Calculated properties

La2AuP2O (space group C2/m), (110) surface, 8.0 Å film | r²SCAN | electron affinity 2.53 eV
Tl5InS4 (space group C2/m), sheet, 2 layers | LDA | electron affinity 4.24 eV
hafnium(IV) sulfide (HfS2), substitutional Ti impurity at the Hf site in a sheet, 11.1% Ti | PBEsol | electron affinity 5.38 eV
(100) triclinic AuSbS2 surface (space group P-1, #2), 10.7 Å film | PBEsol | electron affinity 4.45 eV
Ga3AlBAs5 (space group Cm), (010) surface, 7.7 Å film | HSE06 | electron affinity 4.02 eV
Tl2CO3 (space group C2/m), (001) surface, 19.2 Å film | r2SCAN+rVV10 | electron affinity 2.76 eV
(100) monoclinic ordered CdS0.4Se0.6 surface (space group C2, #5), 9.5 Å film | LDA | electron affinity 4.88 eV
(010) monoclinic Al2PN surface (space group Cm, #8), 15.6 Å film | PBEsol | electron affinity 3.28 eV
(110) monoclinic ordered FrBr0.4I0.6 surface (space group C2/m, #12), 10.1 Å film | MGGAC | electron affinity 0.84 eV
AcFBrI, sheet | r²SCAN (remark: doubtful) | electron affinity 2.80 eV
(010) monoclinic Cu2HgIn2S5 surface (space group Cm, #8), 5.9 Å film | r²SCAN | electron affinity 4.66 eV
monoclinic ruthenium diselenide (RuSe2) (space group C2/m, #12), two-dimensional crystal, 2 layers | r2SCAN+D3(BJ) | electron affinity 4.46 eV